Computed values

An O atom (bonded to 1 In and 2 Ga; 2.96 Å from the defect) at an O vacancy (charge 0; the missing O was bonded to 1 In, 1 Ga and 1 Zn; nearest metals Ga at 1.6 Å, Zn at 1.6 Å, In at 2.0 Å, In at 3.5 Å and Ga at 3.6 Å) in amorphous mixed oxide of indium, gallium and zinc in the atomic proportions 2:1:2 was studied in DFT (r2SCAN) (remark: such values missed their lab check; a learned potential made the glass), where its C_Q(¹⁷O) equals -3.51 MHz and its electric-field-gradient (EFG) asymmetry η equals 0.55. a pair of neutral Rb and Lu atoms in vacuum (lowest electronic state found, classical scattering by the repulsive part of the potential, Rb striking Lu at rest, by laboratory energy) was studied in scalar-relativistic r2SCAN (remark: not checked against measurements), where its elastic stopping cross section at 149 eV equals 336 eV Å², its elastic stopping cross section at 447 eV equals 629 eV Å², its elastic stopping cross section at 1488 eV equals 1170 eV Å² and its elastic stopping cross section at 4465 eV equals 1950 eV Å². Within r2SCAN+rVV10, one HCl molecule in amorphous Si₄₂C₁₀O₆₄ cell representing H-free SiOC with 9 at.% C (at one cell's bottleneck, in a ring of 12 Si, 1 C and 11 O atoms, centred 2.72 Å from the nearest atom of the undisturbed glass, closest contact H to O 1.94 Å) (remark: the glass is a bond-switching model; for the intact gas, which may also react with the glass; the top is approximate, as no saddle converged) is found to have a distance covered in the barrier-crossing hop of 3.2 Å, a largest net atomic displacement in the glass network on barrier crossing of 0.1 Å, an energy barrier for that single jump from its higher-energy side at coarser settings of 0.01 eV and an ETS − E(deeper site) for that single hop at coarser settings of 0.18 eV. The reaction Al-O + H2O → Al-OH + H-O of one molecule with one Al-O bond in Al₂O₃ glass (at one 1.72 Å bond picked for a low transition state, with the attacked Al bonded to 4 O, and the leaving O to 3 Al at angles of 127° and 148° to the bond, in the product) was studied in r2SCAN+rVV10 (remark: a learned potential made the glass; other bonds change too; the attacked bond doesn't fully break), where its interatomic distance from the attacked Al center to the leaving-group O equals 1.76 Å, its Al–O distance (attacked atom to the molecule's O) equals 1.88 Å, its separation of the migrating hydrogen from the molecule-derived oxygen equals 3.07 Å and its distance between the leaving O and the transferred H equals 0.97 Å. Within RPBE on rescaled r2SCAN geometries, an additional N atom in a-Ta₃₆Si₁₄N₅₀ (mean over cells, without zero-point energy) (remark: not checked against measurements; a saddle's energy may be too low, if the glass itself settled; a cell of the glass isn't fully settled; exchange with the host's own atoms wasn't searched, and may be easier; for H in metallic glasses such barriers are mostly above the measured ones; a learned potential made the glass) is found to have an Ea for permeation from N₂(g) per atom of 1.47 eV. Within rev-vdW-DF2, the reaction Ru(CO)* → Ru* + CO* on Ru/Si-terminated CsCl-type RuSi(110) is found to have a Ru-C bond length in the transition state (breaking bond) of 2.37 Å, a magnitude of the imaginary frequency at the transition state in the rigid-slab approximation of 135 1/cm, a net atomic Bader charges summed over the adsorbate in the transition state of -0.90 e and an E_ZPE(TS) − E_ZPE(IS) of -0.03 eV. Within DFT (r2SCAN), an In atom (bonded to 5 O; to 6 O without the defect; 2.45 Å from the defect) at an O vacancy (charge +2; the missing O was bonded to 2 In and 1 Ga; nearest metals In at 2.4 Å, In at 2.5 Å, Ga at 3.0 Å, In at 3.2 Å and Ga at 3.4 Å) in indium gallium oxide (amorphous, 3 In per 1 Ga) (remark: not checked against measurements; a learned potential made the glass; without the cell's charged background, about 0.2 eV higher per unit of positive charge; with the core hole its sign may differ) is found to have an initial-state In 1s binding energy relative to the average for indium in the defect-free film of 0.65 eV and an In 1s BE shift (initial state only, same atom, defective minus pristine) of 0.49 eV. A suspended (100)-oriented film, 1.73 nm in thickness, of molybdenum in Im3̄m (11 atomic layers, 300 K, current along [001]) was studied in PBEsol + non-self-consistent spin-orbit coupling on rescaled r2SCAN geometries (remark: not checked against measurements), where its width-normalised ballistic conductance for a chemical potential shift of -0.2 eV equals 15.8 G₀/nm, its width-normalised ballistic conductance for a chemical potential shift of -0.1 eV equals 17.0 G₀/nm, its width-normalised ballistic conductance for a chemical potential shift of +0.1 eV equals 19.9 G₀/nm and its width-normalised ballistic conductance for a chemical potential shift of +0.2 eV equals 21.2 G₀/nm. Within DFT (r2SCAN), GaAs (F-43m) with a substitutional tin concentration of 1.4×10²¹ cm⁻³ (6.25% of the gallium sublattice) (periodic array of neutral dopants, at the undoped r2SCAN lattice, no spin-orbit coupling) (remark: the same calculation in HSE06 missed its lab check) is found to have a calculated energy gap change of the dopant-free host with an equal number of excess electrons in a homogeneous neutralizing background of -0.008 eV. Within r2SCAN+rVV10, a free-standing (001) slab of polar orthorhombic (Pca21) HfO₂ with 6 cation layers (polar axis c, 1×2 cell, with 3 × (F⁻ added on the positive face and O replaced by F on the negative face) per 52 Å² cell) (remark: not checked against measurements; includes the effect of the field from its faces' net charge; it may have no barrier to the lower form; only metastable) is found to have an area-normalized excess energy ΔE/2A (average of both faces, relative to the crystal and free HF and H₂O at 0 K) of 0.767 J/m², a relative energy ΔE with the bulk m-phase (P21/c) and isolated HF and H₂O at 0 K as reference states of 253.8 meV per cation and a ΔE above the lowest-energy configuration found for the same film of 12 meV per cation. B incorporated on the Ga sublattice in β-gallium(III) oxide in C2/m (tetrahedral Ga site, neutral, B relaxed off the site, 1e20 defects/cm³) was studied in PBEsol (partly with r2SCAN force constants) + T-matrix and Boltzmann transport (remark: the same calculation in r2SCAN missed its lab check), where its average phonon-defect relaxation rate 1/τ at 1.5 THz, force-constant change only equals 2.2 ns⁻¹, its average phonon-defect relaxation rate 1/τ at 2 THz, force-constant change only equals 8.8 ns⁻¹, its average phonon-defect relaxation rate 1/τ at 3 THz, force-constant change only equals 53 ns⁻¹, its average phonon-defect relaxation rate 1/τ at 4 THz, force-constant change only equals 61 ns⁻¹ and its average phonon-defect relaxation rate 1/τ at 6 THz, force-constant change only equals 89 ns⁻¹. Within ωB97M-V//ωB97X-D3(BJ), the gas-phase ion-pair dissociation e⁻ + SnF₄(OH₂) → SnF₃(OH₂)⁺ + F⁻ + e⁻ (remark: not checked against measurements) is found to have a thermochemical onset at 0 K of 9.63 eV. The reaction Bi (adatom) + As (top layer) → Bi (top layer) + As (adatom) (an adatom's exchange into the top layer) on clean AlAs(110) (1.36 nm² cell) was studied in r2SCAN+rVV10, where its lower bound on ν‡ (imaginary mode, absolute value) equals 57 1/cm. Within DD-r2SCAN, Ag on Si's site in α-quartz SiO2 in P3221 (in its lowest form at each charge) (remark: not checked against measurements) is found to have a relaxation volume ΔV_rel of the 0 charge state of 13.0 Å^3. the formation of MoH(O)(BH₂O)Cl₂ from MoO₂Cl₂ and BH₃ via gas-phase addition was studied in ωB97M-V//ωB97X-D3(BJ) (remark: not checked against measurements), where its molar reaction enthalpy ΔrH at T = 298 K equals -85.2 kJ mol⁻¹, its molar Gibbs energy change on reaction at 100 °C and a pressure of 1 bar equals -36.4 kJ mol⁻¹, its molar Gibbs energy change on reaction at 200 °C and a pressure of 1 bar equals -22.8 kJ mol⁻¹, its molar Gibbs energy change on reaction at 300 °C and a pressure of 1 bar equals -9.3 kJ mol⁻¹ and its molar Gibbs energy change on reaction at 400 °C and a pressure of 1 bar equals 4.1 kJ mol⁻¹. The reaction Ru(tmm)(CO)2* + H2 → Ru(tmm)(CO)(H2)* + CO on AlN(0001), with NH2 on three in four of the top Al atoms and NH3 on the rest, carrying the product of Ru(tmm)(CO)3 → Ru(tmm)(CO)2* + CO (1.00 nm² cell) was studied in HSE06-D3(BJ)//r2SCAN+rVV10 (remark: not checked against measurements; the adsorbed and transition states count from slightly different forms of the surface; the polar slab has an unscreened field; the precursor's own reaction is doubtful; the reference surface relaxed to a lower form), where its activation barrier relative to the adsorbed state equals 2.08 eV.